Calculated properties

PdAu₈, (110)-oriented slab, about 12 Å thick ({100} on the underlying cubic axes), with Pt for the outermost Au; DFT (r2SCAN); WF: 5.8 eV
LiBaBO3 (P21/c), Zn substituting for B, 12.5% Zn; DD-RSH-CAM; calculated max. energy gap near E_F: 3.956 eV; calculated occupied-unoccupied gap: 3.939 eV; net μ_spin per cell: 1 Bohr magnetons; largest local spin magnetic moment μ_spin: 0.774 Bohr magnetons
La₂WN₄(001) surface (Fddd), 16.4 Å film; PET-MAD-S 1.6+D3(BJ) (machine-learned potential); surface energy: 1.3 J/m2
Ba₆PtNi(101̄0) surface (P3̄1c), 13.2 Å film; BEEF-vdW (remark: doubtful: it includes the strain energy of another functional's geometry); surface energy: 0.4 J/m2
infinite-layer SrCuO₂, N substituting for O, 1 in 16; SevenNet-0 (machine-learned potential); substitutional energy: 3.9 eV
H₄CdCN₂OCl₂ (P1̄), Br substituting for Cl (2-fold site), 1 in 8; r2SCAN+D3(BJ); length of lattice vector a: 3.771 Å; length of lattice vector b: 8.092 Å; unit cell dimension c: 9.806 Å; d_avg (doped site to nearest atom): 2.427 Å; per-atom volume change ΔV/V_0: 1.550 %
MnCo₂Al₄ (R3̄m), Fe substituting for Mn, 1 in 6; DFT (PBEsol); near-Fermi-level density of states (DOS, window half-width ≈ 0.4 eV): 0.547 states/eV per atom; spin polarization P close to the Fermi level: 6.49 %; net μ_spin per cell: 1.366 Bohr magnetons; largest local spin magnetic moment μ_spin: 2.664 Bohr magnetons
Cr₂Ga₂Se₃S₃ (Cm); r2SCAN+rVV10; calculated E_g: 0.9 eV
Au₃Ag₃Al₂(101̄0) surface (P6̄2m), 6.3 Å film; DFT (r2SCAN) (remark: doubtful); WF: 4.6 eV
Y₂Ge₃N₄O₃, (100)-oriented slab, about 8 Å thick (on the ordered crystal's own axes), with P for the outermost N; hybrid DFT (HSE06); calculated minimum direct energy gap: 0.816 eV
LiLa₂O₃H(010) surface (Immm), 5.6 Å film; hybrid DFT (HSE06); geometric slab thickness excluding atomic radii: 4.418 Å; shortest interatomic distance d_min: 1.779 Å
Sr₃VN₃ (Cmcm); DD-RSH-CAM; calculated max. energy gap near E_F: 2.382 eV; calculated occupied-unoccupied gap: 2.382 eV
Au₂ZnAl₂(010) surface (Pmmn), 4.3 Å film; DFT (PBEsol); near-Fermi-level density of states (DOS, window half-width ≈ 0.2 eV): 0.416 states/eV per atom
Sr₃Hf₃HO₈ (I4/mcm), middle pair; BEEF-vdW (remark: doubtful: the cell's symmetry or starting geometry may have kept it from a lower structure); calculated max. energy gap near E_F: 3.747 eV; calculated occupied-unoccupied gap: 0.000 eV
Hg₈N₄I₃Cl (P3̄m1); DFT (r2SCAN); effective mass of electrons: 0.23 m_0
AlCl₃ (aluminum chloride) (R3̄), isolated sheet, 1 layer; HSE06+D3; calculated minimum direct energy gap: 7.147 eV